With GGA-PBEsol, we obtain for Pb2Ge2S3Se3 in C2/m a density of electronic states g(E) within roughly 0.2 eV on either side of the Fermi level of 0.384 states/eV per atom. Calculations on InGa3Sb2P6 in P-4m2 with PET-OMAD-S (machine-learned potential) (remark: without LO-TO splitting) yield a highest optical phonon frequency at Γ of 369 1/cm.